* AlGa₃PN₃ (Pm, no. 6): SevenNet-0 (machine-learned potential) (remark: without LO-TO splitting) highest zone-center phonon frequency 519 cm-1
* LaScN2 (P3m1): r²SCAN formation energy -1.66 eV/atom